Simulation summary

Ti3MoRu2 (P4/mmm), (110) surface, 8.7 Å film | PBEsol | work function: 4.53 eV